Calculated properties

fluorinated α-Al2O3(0001), with 15.3 F per nm², reaction AlCl2* + F* → Al vacancy + AlFCl2(g) at a top Al atom (originally bonded to 3 O and 3 F), 1.37 nm² cell; rev-vdW-DF2//r2SCAN+rVV10 (remark: not checked against measurements; a state may be metastable); E_des of the etch product 2.11 eV